Calculated properties

## Ca6S5Te [C2/m]
GGA-PBEsol results
calculated smallest direct gap: 2.348 eV

## Cs2PbBr4 [C2/m], +2% biaxial strain in the (010) plane
r²SCAN+rVV10 results
energy relative to the unstrained cell: 2.786 meV/atom
mean in-plane stress, positive in tension: 0.570 GPa

## IrPdZnGa [F-43m]
mBEEF results
density of states within about 0.2 eV of the Fermi level: 0.370 states/eV per atom
mean Fermi velocity: 6.348 10⁵ m/s

## ordered In0.5Al0.25Ga0.25Se [Cm]
GGA-PBEsol results
volume: 25.7 Å³ per atom

## Mg2CdHgZn2Te6 [P2], +2.4% biaxial strain in the (001) plane
HSE results
calculated smallest direct gap: 1.173 eV
energy relative to the unstrained cell: 8.344 meV/atom
mean in-plane stress, positive in tension: 1.857 GPa

## perovskite YRuO3
MACE-MPA-0 (machine-learned potential) results
bulk modulus: 191 GPa

## Cs2SnHgBr6 [R-3], +1.2% biaxial strain in the (0001) plane
evGW0@r²SCAN results
calculated smallest direct gap: 2.234 eV

## LaY3In4S12 [Pm]
HSE results
calculated band gap: 2.52 eV

## SrYAgSe3 [Cmcm]
GGA-PBEsol results
density: 5.848 g/cm³
mean distance to the nearest neighbour: 2.718 Å
lattice constant a: 4.127 Å
lattice constant b: 13.61 Å
lattice constant c: 10.54 Å
mean distance from the Y site to its 6 nearest neighbours: 2.892 Å

## CuPdAs [P4/nmm]
HISS results
calculated band gap: 0.00 eV

## Mg2RuIn2Ga [C2/m]
HSE results
density of states within about 0.4 eV of the Fermi level: 0.333 states/eV per atom
shear modulus (Hill average): 42.83 GPa
Young's modulus (Hill average): 109.6 GPa
highest zone-centre vibration of the computed cell: 277.4 cm⁻¹
Poisson's ratio (Hill average): 0.280
longitudinal speed of sound in a polycrystal: 4.690 km/s

## Ca2SnTe3 [Immm]
MS0 results
electron effective mass: 0.11 electron masses